Computed values

Formula  Symmetry  Theory  Result
hexagonal CaGa₂Pd₃  P6/mmm, No. 191  DFT (r2SCAN)  mean Bader atomic volume of calcium 14.4 Å^3; mean Bader atomic volume of palladium 21.0 Å^3; mean Bader atomic volume of gallium 14.7 Å^3
PbWO3(SeO3)  P-1  DFT (r2SCAN)  mean Bader atomic volume of lead 21.0 Å^3; mean Bader atomic volume of tungsten 9.3 Å^3; mean Bader atomic volume of selenium 15.2 Å^3; mean Bader atomic volume of oxygen 14.5 Å^3
CrW3O12  P1  DFT (r2SCAN)  mean Bader atomic volume of chromium 6.3 Å^3; mean Bader atomic volume of tungsten 9.1 Å^3; mean Bader atomic volume of oxygen 14.2 Å^3
Sr5MnFe4O10  Fmmm  r²SCAN+U  mean Bader atomic volume of strontium 15.7 Å^3; mean Bader atomic volume of manganese 13.0 Å^3; mean Bader atomic volume of iron 12.7 Å^3; mean Bader atomic volume of oxygen 13.5 Å^3
chalcopyrite copper gallium sulfide  -  DFT (r2SCAN)  mean Bader atomic volume of copper 13.8 Å^3; mean Bader atomic volume of gallium 12.5 Å^3; mean Bader atomic volume of sulfur 24.1 Å^3
monoclinic Mg₂Rb₂S₂Se  C2/m, No. 12  r²SCAN+rVV10  mean Bader atomic volume of rubidium 28.8 Å^3; mean Bader atomic volume of magnesium 6.4 Å^3; mean Bader atomic volume of selenium 43.8 Å^3; mean Bader atomic volume of sulfur 41.2 Å^3
monoclinic KMnSe₄Th  P2₁/m, No. 11  r²SCAN+rVV10  mean Bader atomic volume of potassium 21.5 Å^3; mean Bader atomic volume of manganese 13.7 Å^3; mean Bader atomic volume of thorium 21.6 Å^3; mean Bader atomic volume of selenium 33.7 Å^3
orthorhombic As₂HfNbTe₂  Imm2, No. 44  DFT (r2SCAN)  mean Bader atomic volume of hafnium 14.0 Å^3; mean Bader atomic volume of niobium 14.6 Å^3; mean Bader atomic volume of arsenic 23.1 Å^3; mean Bader atomic volume of tellurium 29.1 Å^3
Sc2HfTe4  C2/m  r²SCAN+rVV10  mean Bader atomic volume of scandium 12.0 Å^3; mean Bader atomic volume of hafnium 16.2 Å^3; mean Bader atomic volume of tellurium 38.6 Å^3
monoclinic Ba₆Br₃CuPt₂  C2/m, No. 12  r²SCAN+rVV10  mean Bader atomic volume of barium 30.4 Å^3; mean Bader atomic volume of platinum 41.2 Å^3; mean Bader atomic volume of copper 37.8 Å^3; mean Bader atomic volume of bromine 42.3 Å^3
NbPd9Sn2  P4/mmm  DFT (r2SCAN)  mean Bader atomic volume of niobium 12.7 Å^3; mean Bader atomic volume of palladium 16.1 Å^3; mean Bader atomic volume of tin 15.8 Å^3
tetragonal AtNTh  P4/nmm, No. 129  r²SCAN+rVV10  mean Bader atomic volume of thorium 20.9 Å^3; mean Bader atomic volume of nitrogen 13.9 Å^3; mean Bader atomic volume of astatine 47.4 Å^3
orthorhombic KLiO  Pnma, No. 62  DFT (r2SCAN)  mean Bader atomic volume of potassium 19.9 Å^3; mean Bader atomic volume of lithium 3.3 Å^3; mean Bader atomic volume of oxygen 21.6 Å^3
monoclinic As₂GeSeY₄  P2/m, No. 10  DFT (r2SCAN)  mean Bader atomic volume of yttrium 15.9 Å^3; mean Bader atomic volume of germanium 34.8 Å^3; mean Bader atomic volume of arsenic 33.8 Å^3; mean Bader atomic volume of selenium 32.5 Å^3
rocksalt dysprosium bismuthide  -  r²SCAN+rVV10  mean Bader atomic volume of dysprosium 18.8 Å^3; mean Bader atomic volume of bismuth 42.7 Å^3
monoclinic AuPtZn₆  C2/m, No. 12  DFT (r2SCAN)  mean Bader atomic volume of platinum 20.5 Å^3; mean Bader atomic volume of gold 20.1 Å^3; mean Bader atomic volume of zinc 12.9 Å^3
orthorhombic La₂Mg₃P₆Si  Pnma, No. 62  DFT (r2SCAN)  mean Bader atomic volume of lanthanum 21.1 Å^3; mean Bader atomic volume of magnesium 6.2 Å^3; mean Bader atomic volume of silicon 9.3 Å^3; mean Bader atomic volume of phosphorus 30.6 Å^3
monoclinic C₆H₆MnN₄S₂  P2₁/c, No. 14  r²SCAN+rVV10  mean Bader atomic volume of manganese 10.3 Å^3; mean Bader atomic volume of carbon 10.3 Å^3; mean Bader atomic volume of nitrogen 18.8 Å^3; mean Bader atomic volume of hydrogen 6.2 Å^3; mean Bader atomic volume of sulfur 30.6 Å^3
Cs2GeS3  C2/m  r²SCAN+rVV10  mean Bader atomic volume of cesium 38.9 Å^3; mean Bader atomic volume of germanium 13.4 Å^3; mean Bader atomic volume of sulfur 36.0 Å^3
tetragonal AsKMn  P4/nmm, No. 129  r²SCAN+rVV10  mean Bader atomic volume of potassium 22.3 Å^3; mean Bader atomic volume of manganese 14.7 Å^3; mean Bader atomic volume of arsenic 35.6 Å^3
tetragonal AuGeLaZn₂  I4mm, No. 107  DFT (r2SCAN)  mean Bader atomic volume of lanthanum 22.4 Å^3; mean Bader atomic volume of gold 25.8 Å^3; mean Bader atomic volume of zinc 15.4 Å^3; mean Bader atomic volume of germanium 22.0 Å^3
tetragonal AuNi₂Rh  P4/mmm, No. 123  DFT (r2SCAN)  mean Bader atomic volume of nickel 10.7 Å^3; mean Bader atomic volume of rhodium 14.7 Å^3; mean Bader atomic volume of gold 16.9 Å^3
orthorhombic AlMgO₄V  Imma, No. 74  r²SCAN+U  mean Bader atomic volume of magnesium 4.3 Å^3; mean Bader atomic volume of aluminum 3.7 Å^3; mean Bader atomic volume of vanadium 7.7 Å^3; mean Bader atomic volume of oxygen 13.4 Å^3
C5H5CuN3O6  C2/c  r²SCAN+rVV10  mean Bader atomic volume of copper 10.0 Å^3; mean Bader atomic volume of carbon 8.1 Å^3; mean Bader atomic volume of oxygen 16.4 Å^3; mean Bader atomic volume of nitrogen 10.1 Å^3; mean Bader atomic volume of hydrogen 4.2 Å^3
orthorhombic Fe₂Si₃Y₃  Cmcm, No. 63  DFT (r2SCAN)  mean Bader atomic volume of yttrium 16.0 Å^3; mean Bader atomic volume of iron 16.5 Å^3; mean Bader atomic volume of silicon 23.4 Å^3
monoclinic Cu₂SSe₃SnZn  Cm, No. 8  DFT (r2SCAN)  mean Bader atomic volume of copper 14.9 Å^3; mean Bader atomic volume of zinc 14.5 Å^3; mean Bader atomic volume of tin 21.0 Å^3; mean Bader atomic volume of selenium 29.0 Å^3; mean Bader atomic volume of sulfur 25.3 Å^3
tetragonal GaGePd₆  I-42m, No. 121  DFT (r2SCAN)  mean Bader atomic volume of palladium 15.7 Å^3; mean Bader atomic volume of gallium 11.6 Å^3; mean Bader atomic volume of germanium 12.7 Å^3
monoclinic Ag₂CaF₈Ga  P2/m, No. 10  DFT (r2SCAN)  mean Bader atomic volume of silver 17.2 Å^3; mean Bader atomic volume of calcium 12.5 Å^3; mean Bader atomic volume of gallium 6.6 Å^3; mean Bader atomic volume of fluorine 14.8 Å^3
orthorhombic In₄IrY  Pmma, No. 51  DFT (r2SCAN)  mean Bader atomic volume of yttrium 18.2 Å^3; mean Bader atomic volume of iridium 24.3 Å^3; mean Bader atomic volume of indium 23.3 Å^3
cubic CdO₆Sr₂W  -  DFT (r2SCAN)  mean Bader atomic volume of strontium 17.6 Å^3; mean Bader atomic volume of cadmium 12.6 Å^3; mean Bader atomic volume of tungsten 8.3 Å^3; mean Bader atomic volume of oxygen 13.9 Å^3
orthorhombic NbReSi  Ima2, No. 46  DFT (r2SCAN)  mean Bader atomic volume of niobium 13.1 Å^3; mean Bader atomic volume of rhenium 18.1 Å^3; mean Bader atomic volume of silicon 13.7 Å^3
orthorhombic Cu₂In₅Sr  Immm, No. 71  DFT (r2SCAN)  mean Bader atomic volume of strontium 21.4 Å^3; mean Bader atomic volume of copper 18.4 Å^3; mean Bader atomic volume of indium 25.0 Å^3